DFT results

When HfZr2AuN [P4/mmm, tetragonal] is calculated with DFT-r2SCAN (remark: metallic, and in good metals electrons carry most of the heat), the Pugh ratio (K/G) is 2.05, the P-wave velocity V_P is 5.13 km/s, the shear wave velocity is 2.79 km/s, the Debye velocity is 3.11 km/s, the Debye temperature (Θ_D) is 358 K and the glass limit of κ_lat is 0.89 W/m·K.
We ran DFT-r2SCAN on Ca5Cu2Ir2O12 [P1, triclinic] and found that its Pugh ratio (K/G) is 2.21, its P-wave velocity V_P is 5.36 km/s, its shear wave velocity is 2.85 km/s, its Debye velocity is 3.18 km/s, its Debye temperature (Θ_D) is 405 K and its glass limit of κ_lat is 1.1 W/m·K.
We ran DFT-r2SCAN on BiCuO2 [C2/m, monoclinic] and found that its Pugh ratio (K/G) is 3.26, its P-wave velocity V_P is 3.18 km/s, its shear wave velocity is 1.49 km/s, its Debye velocity is 1.67 km/s, its Debye temperature (Θ_D) is 193 K and its glass limit of κ_lat is 0.51 W/m·K.
We ran DFT-r2SCAN on Nb3Fe4B7 [Cmcm, orthorhombic] (remark: metallic, and in good metals electrons carry most of the heat) and found that its Pugh ratio (K/G) is 1.41, its P-wave velocity V_P is 8.54 km/s, its shear wave velocity is 5.16 km/s, its Debye velocity is 5.70 km/s, its Debye temperature (Θ_D) is 804 K and its glass limit of κ_lat is 2.4 W/m·K.
We ran DFT-r2SCAN on CuIn2SbO6 [R3, rhombohedral] and found that its Pugh ratio (K/G) is 2.70, its P-wave velocity V_P is 5.35 km/s, its shear wave velocity is 2.67 km/s, its Debye velocity is 2.99 km/s, its Debye temperature (Θ_D) is 383 K and its glass limit of κ_lat is 1.1 W/m·K.
We ran DFT-r2SCAN on YScMgCo [P4mm, tetragonal] (remark: metallic, and in good metals electrons carry most of the heat) and found that its Pugh ratio (K/G) is 1.54, its P-wave velocity V_P is 5.12 km/s, its shear wave velocity is 3.02 km/s, its Debye velocity is 3.35 km/s, its Debye temperature (Θ_D) is 357 K and its glass limit of κ_lat is 0.80 W/m·K.
We ran DFT-r2SCAN on LaIr4Ge2 [P42/mnm] (remark: metallic, and in good metals electrons carry most of the heat) and found that its Pugh ratio (K/G) is 2.49, its P-wave velocity V_P is 4.63 km/s, its shear wave velocity is 2.37 km/s, its Debye velocity is 2.65 km/s, its Debye temperature (Θ_D) is 307 K and its glass limit of κ_lat is 0.79 W/m·K.
We ran DFT-r2SCAN on Y2Zn3Ga4Al [P-4m2] (remark: metallic, and in good metals electrons carry most of the heat) and found that its Pugh ratio (K/G) is 1.67, its P-wave velocity V_P is 4.99 km/s, its shear wave velocity is 2.88 km/s, its Debye velocity is 3.19 km/s, its Debye temperature (Θ_D) is 362 K and its glass limit of κ_lat is 0.87 W/m·K.
When CoMnO4 [C2/c, monoclinic] is calculated with r²SCAN+U, the Pugh ratio (K/G) is 1.57, the P-wave velocity V_P is 6.70 km/s, the shear wave velocity is 3.93 km/s, the Debye velocity is 4.36 km/s, the Debye temperature (Θ_D) is 592 K and the glass limit of κ_lat is 1.7 W/m·K.
When π-tin(II) sulfide is calculated with r²SCAN+rVV10, the Pugh ratio (K/G) is 1.57, the P-wave velocity V_P is 3.16 km/s, the shear wave velocity is 1.85 km/s, the Debye velocity is 2.06 km/s, the Debye temperature (Θ_D) is 209 K and the glass limit of κ_lat is 0.45 W/m·K. Experimentally, SnS (Pnma) has a longitudinal speed of sound of 3715 m/s (ultrasonic pulse echo) and a transverse speed of sound of 1701 m/s, or 1.701 km/s (ultrasonic pulse echo). Experimentally, SnS (orthorhombic, Pnma) has a Debye temperature of 270 K (80 K).
When KMn(CN)3 [P21/c] is calculated with DFT-r2SCAN, the Pugh ratio (K/G) is 2.14, the P-wave velocity V_P is 4.34 km/s, the shear wave velocity is 2.33 km/s, the Debye velocity is 2.60 km/s, the Debye temperature (Θ_D) is 309 K and the glass limit of κ_lat is 0.80 W/m·K.
We ran r²SCAN+U on CaMn3V4O12 [C2/m] (remark: metallic, and in good metals electrons carry most of the heat) and found that its Pugh ratio (K/G) is 2.06, its P-wave velocity V_P is 8.41 km/s, its shear wave velocity is 4.57 km/s, its Debye velocity is 5.09 km/s, its Debye temperature (Θ_D) is 700 K and its glass limit of κ_lat is 2.1 W/m·K.